Calculated properties

- GaInO₆Sc₂ (R3): DFT-r2SCAN (remark: doubtful: it includes the strain energy of another functional's geometry) ΔH_mix relative to ScInO₃ (R32) and ScGaO₃ (R32) -1.834 meV/atom